Simulation summary

Task: estimate the r2SCAN result for niobium cobalt nickel boride (NbCoNiB2) (space group I-4m2, tetragonal).
Answer: C11 497 GPa, C12 221 GPa, C13 168 GPa, C33 551 GPa, C44 204 GPa and C66 257 GPa

Task: estimate the r2SCAN result for Na2US3 (space group C2/m).
Answer: C44 23.1 GPa, C55 23.0 GPa, C66 28.2 GPa, C15 -1.6 GPa, C25 3.7 GPa and C35 1.1 GPa

Q: What does r2SCAN give for ordered Cs0.5Na0.5ZnP (space group P-3m1, trigonal)?
A: The energy spacing of the two uppermost valence bands is 0.00 eV.

Task: estimate the r2SCAN result for Ba5Ca4 intermetallic (space group I4/mmm, tetragonal).
Answer: product of resistivity and electron mean free path along the least favourable axis 75.4 ×10⁻¹⁶ Ω m² and degree of spin polarization of the current 2 %

Task: estimate the r2SCAN result for B4O8Po (space group C2/c, monoclinic).
Answer: volume 8.7 Å3/atom

Q: What does r2SCAN give for ordered Cs0.5K0.5Au (space group Amm2, orthorhombic)?
A: The smallest gold–gold separation d_min is 2.90 Å, the K–Au nearest-neighbor distance is 3.39 Å and the Cs–Au nearest-neighbor distance is 3.58 Å.

Q: What does r2SCAN give for Ag9InGa2 intermetallic (space group P4/mmm, tetragonal)?
A: The product of resistivity and electron mean free path along the least favourable axis is 10.4 ×10⁻¹⁶ Ω m².

Q: What does r2SCAN give for TlPb2NpO8 (space group Cmmm)?
A: The magnetic moment is 0.10 μB per atom.

Q: What does r²SCAN+rVV10 give for Ba3Te2F2 (space group C2/m)?
A: The bandgap pressure coefficient α_P is -51.8 meV/GPa, the computed volume deformation potential of the band gap a_V is 1.98 eV, the computed slope of the minimum direct gap vs. ln(V/V_0) is 0.92 eV and the bulk modulus (K) is 38.1 GPa.

Task: estimate the r2SCAN result for Ni5Pt7 intermetallic (space group C2, monoclinic).
Answer: E_form -0.08 eV/atom

Q: What does r2SCAN give for CrNi9Sn2 intermetallic (space group P4/mmm, tetragonal)?
A: The Cr–Ni nearest-neighbor distance is 2.47 Å, the smallest nickel–nickel separation d_min is 2.47 Å and the Ni–Sn nearest-neighbor distance is 2.58 Å.

Task: estimate the r2SCAN result for O8P2SnSr (space group C2/m, monoclinic).
Answer: hole effective mass along a direction 13° from [10−1] 1.5 m₀, hole effective mass along [010] 1.8 m₀ and hole effective mass along a direction 9° from [101] 16 m₀